Calculated properties

formula  symmetry  experimental value  functional  formation enthalpy [eV atom⁻¹]
orthorhombic sodium vanadium trioxide (NaVO3)  Ama2, No. 40  NaVO3 (C2/c): formation enthalpy = -1145.8 kJ/mol, or -2.3751 eV/atom (298 K)  r²SCAN  -2.42
tetragonal Al2GeI2  I-4m2, No. 119  -  r2SCAN+rVV10  -0.38
BeV2O6  C2  -  r2SCAN+rVV10  -2.60
rhombohedral Hg6(AsO4)(BO3)  R3, No. 146  -  r²SCAN  -0.91
monoclinic AgPbMgF5  P2_1/c, No. 14  -  r²SCAN  -2.69
rhombohedral RbNa3Mg4F12  R32, No. 155  -  r²SCAN  -3.49
rhombohedral AgBe2Zn2P3  R-3m, No. 166  -  r²SCAN  -0.16
LaTh2  P-3m1  -  r²SCAN  0.01
BaBeAlI7  P21  -  r2SCAN+rVV10  -1.06
La2NH  R-3m  -  r²SCAN  -1.04
hexagonal Sc2SnTe  P-6m2, No. 187  -  r²SCAN  -1.00
trigonal Tl2HfF6  P-3m1, No. 164  -  r²SCAN  -3.17